Simulation summary

vdW-DF2 gives CF₃COOH on (1×1)-H/Ru(0001), H at fcc sites (0.99 intact molecules per nm²) (remark: not checked against measurements; at best metastable, as a reacted form is lower in r2SCAN+rVV10) an adsorption energy (negative if bound) of -0.32 eV.
RPBE-D3//r²SCAN+rVV10 gives HNEtMe adsorbed on a free monolayer of MoS2 (0.72 intact molecules per nm²) (remark: not checked against measurements) an adsorption energy (negative if bound) of -0.42 eV.
optB88-vdW//rev-vdW-DF2 gives CO adsorbed on O-precovered Rh(211) with 7.5 O atoms per nm² (cell cross-section 1.07 nm^2) (remark: the same calculation in rev-vdW-DF2 missed its lab check on clean surfaces) an adsorption energy E_ads (negative = bound) of -1.60 eV and an E_ads − E_ads(clean surface), positive if weaker of 0.51 eV.
HSE06-D3//r²SCAN+rVV10 predicts that N2 adsorbed on Si(100)-(2×1), with one OH and one H on each dimer, and every OH on the same side of the row (coverage 0.85 per nm², intact) (remark: not checked against measurements) has an adsorption energy (negative if bound) of -0.15 eV.
RPBE//rev-vdW-DF2 gives atomic Cl coadsorbed with a pre-existing Co adlayer (2.7 atoms nm⁻²) on Si-terminated CoSi₂(111) (cell cross-section 1.12 nm^2) (remark: the same calculation in rev-vdW-DF2 missed its lab check on clean surfaces) an adsorption energy E_ads (negative = bound) of -2.87 eV and an E_ads − E_ads(clean surface), positive if weaker of -0.12 eV.
RPA+rSE@PBEsol//r²SCAN+rVV10 predicts that SiMe3Cl adsorbed on chlorinated monoclinic HfO2(-111), with 2.3 terminal Cl and 6.9 bridging Cl per nm² (0.76 intact molecules per nm²) (remark: not checked against measurements) has an adsorption energy (negative if bound) of -0.40 eV.
RPA@PBEsol//r²SCAN+rVV10 predicts that H₂S adsorbed on W(110)-(2×1)-O with 0.5 ML O in threefold hollows (0.88 intact molecules per nm²) (remark: not checked against measurements; at best metastable, as a reacted form is lower in r2SCAN+rVV10) has an adsorption energy (negative if bound) of -0.60 eV.
ωB97M-V//r²SCAN+rVV10 predicts that tBuCOOH adsorbed on amorphous SiO2 with 4.1 Si-CH3 per nm² (0.69 intact molecules per nm²) (remark: not checked against measurements; one small patch, and a learned potential made the glass; at best metastable, as a reacted form is lower in r2SCAN+rVV10) has an adsorption energy (negative if bound) of -0.62 eV.
RPBE//rev-vdW-DF2 gives the HfI₃ adsorbate on the Si termination of HfSi(210) (axis convention b < c < a) (remark: the same calculation in rev-vdW-DF2 missed its lab check) an adsorption energy E_ads (negative = bound) of -2.81 eV and a formation energy referenced to solid Hf and gas-phase HI and H₂ of -5.13 eV.
rev-vdW-DF2 predicts that ZnEt2 adsorbed on TiN(111), with a full layer of O in the places of the next N, and H on one O in three (0.62 intact molecules per nm²) (remark: not checked against measurements; an idealized termination) has an adsorption energy (negative if bound) of -0.59 eV.
r²SCAN+rVV10 gives HNMe2 adsorbed on fluorinated anatase TiO2(101), with 5.2 terminal F and 5.2 bridging F per nm² (coverage 0.86 per nm², intact) (remark: not checked against measurements) an adsorption energy (negative if bound) of -0.90 eV.
HSE06-D3//r²SCAN+rVV10 gives benzotriazole adsorbed on amorphous Al2O3 with 7.2 OH per nm² (coverage 0.90 per nm², intact) (remark: not checked against measurements; one small patch, and a learned potential made the glass; the surface is metastable, as it has a lower form) an adsorption energy (negative if bound) of -1.48 eV.